DFT results

Fe4O5(OH)3 (P1, no. 1) by r2SCAN+rVV10 => energy of formation -1.43 eV/atom
SrB2O4 (C2/c) by r2SCAN+rVV10 => net moment 0.00 μB/atom
EuGa2 (P63/mmc) by r2SCAN => net moment 2.34 μB/atom
K3Na2Se4I (R-3m, no. 166) by HSE06, on r2SCAN+rVV10's cells => HSE06 gap's slope with pressure 17.0 meV per GPa
V6SeS11 (Pm, no. 6) by r2SCAN+rVV10 => density 3.78 g/cm³, energy above competing phases 36 meV/atom, cohesive energy 4.70 eV/atom
cubic K2PtI6 by r2SCAN+rVV10 => density 5.03 g/cm³, energy above competing phases 19 meV/atom, cohesive energy 2.71 eV/atom; vs measured: density = 4.96 g/cm³ (cubic)
CsAuCl2 (P4/mmm, no. 123) by r2SCAN+rVV10 => volume 37.2 Å³/atom
CsLuTe2 (P6_3/mmc, no. 194) by r2SCAN+rVV10 => density 6.26 g/cm³, energy above competing phases -75 meV/atom, cohesive energy 4.17 eV/atom